Computed values

compound; system; theory; remark; impurity segregation energy with respect to a substitutional lattice site in bulk TiSi2 (negative if bound) [eV]
titanium substituted for silicon at the (113) twin boundary in C54-structured TiSi2; substituting for Si 2.0 Å from the boundary plane, one antisite atom per 0.72 nm², with a the shortest axis and c the longest; r2SCAN; "not checked against measurements; the antisite atom relaxes over 1 Å off that site"; -0.94